First-principles data

crystal  case  theory  remark  ¹⁷O QCC (C_Q) [MHz]
low-density amorphous InGaZnO4 (5.24 g/cm³)  O atom (bonded to 3 In and 1 Zn; 2.84 Å from the defect) at interstitial H (charge -1; as H on metal; nearest metals In at 1.8 Å, In at 2.8 Å, Ga at 3.0 Å, Zn at 3.2 Å and In at 3.3 Å)  LAK on r2SCAN geometries  such values missed their lab check; a learned potential made the glass; usually not the lowest form at this charge; includes a lasting rearrangement of the glass; the sign means little, as η is near 1  -1.43